DFT results

With r²SCAN+D3(BJ)-ATM, we obtain for the (10-10) surface plane of Ti$_6$N$_2$O in P-31m (17.8 Å slab) a mean density of states in a window of roughly ±0.2 eV centred on E$_F$ of 0.650 states/eV per atom. With r²SCAN+SOC, we obtain for neutral antisite tellurium on the antimony sublattice (site 1 of 2) in Ba$_8$Sb$_5$Te in I-4 (28-atom simulation cell, with respect to the elemental phases) (remark: doubtful: it includes the strain energy of another functional's geometry) a formation energy E$_f$ of -2.02 eV. With PET-OMat-S (machine-learned potential), we obtain for Co2Rh3PtNi2 in Cm a bulk elastic modulus of 144 GPa. Calculations on the (010) surface plane of PdZrGe in P2$_1$/m (3.9 Å slab) with DFT-r2SCAN yield a ⟨d$_{NN}$⟩ of 2.574 Å, a slab thickness between the outermost nuclei of 3.287 Å and a minimum atomic pair distance r$_{min}$ of 2.491 Å. Calculations on the (11-20) surface of Ta2WN3 in P-6m2 (8.7 Å film) with DFT-HSE06 yield an E$_{vac}$ − E$_F$ of 4.79 eV. With DFT-r2SCAN, we obtain for the (110) surface plane of Al$_4$AgNi$_3$ in P4/mmm (6.1 Å slab) an E$_{vac}$ − E$_F$ of 4.79 eV. Calculations on CuIr$_3$Hf$_4$ in Pmm2 with DFT-r2SCAN yield a lattice parameter a of 3.168 Å, a cell length b of 4.386 Å and a cell parameter along the c axis of 10.18 Å. With DFT-PBEsol, we obtain for the (100) surface plane of Bi$_2$In$_3$Ba$_2$ in C2/m (5.8 Å slab) a ⟨d$_{NN}$⟩ of 3.154 Å, a slab thickness between the outermost nuclei of 3.845 Å and a minimum atomic pair distance r$_{min}$ of 2.916 Å.